At the PW91 level, L12 MnPt3 shows an electronic density of states near the Fermi level (within about 0.2 eV) of 0.764 states/eV per atom, a ⟨vF⟩ of 4.322 10⁵ m/s, a spin polarization P close to the Fermi level of 21.73 % and a maximum spin magnetic moment on a single atom of 3.744 μB. In the lab, MnPt3 (Pm-3m) shows an ordered moment of 3.6 μB (for Mn).